Calculated properties

the gas-phase reaction Hf(tBu)(OMe)3 → Hf(OMe)3 + tBu by PBE0-D3(BJ) -> d_reactant(Hf-C), leaving ligand 2.235 Å, cumulative Wiberg-Mayer bond order of the leaving ligand to the remaining fragment 0.75, relaxed bond stiffness (inverse compliance) of the bond being cleaved 180 N/m, atoms-in-molecules (AIM) charge on the leaving ligand in the reactant -0.54 e, vertical electronic dissociation energy (unrelaxed fragments) 308 kJ mol⁻¹